DFT results

a-InGaZnO$_{4}$ model prepared by cooling at 3 K/ps, O atom (bonded to 2 In and 1 Ga; to 2 In, 1 Ga and 1 Zn without the defect; 3.25 Å from the defect) at interstitial H (charge -1; as a hydroxyl; nearest metals Ga at 2.4 Å, In at 2.7 Å, Ga at 2.7 Å, In at 2.9 Å and Ga at 3.2 Å)
functional: HSE06 on r2SCAN geometries
remark: such values missed their lab check; a learned potential made the glass; it may ionize in a larger cell; metals trap two of the electrons, and in HSE06 such forms are almost never as stable as charge +1
¹⁷O quadrupole coupling C_Q (eQV_zz/h): 4.87 MHz

low quartz (SiO$_{2}$), H–O defect pair (H$_{\mathrm{i}}$–O$_{\mathrm{i}}$), net spin moment: 1 μB for charge 0, 0 μB for charge -1, metastable defect configuration for charge -1
functional: HISS
remark: such values missed their lab check
vertical emission energy for recombination of a conduction band electron with the defect in charge state 0: 2.40 eV
Franck-Condon photoionization energy for electron release from charge -1: 7.39 eV
vertical emission energy for recombination of a valence band hole with the defect in charge state -1: 1.59 eV
vertical excitation energy from the VBM to the defect level, initial charge state 0: 6.57 eV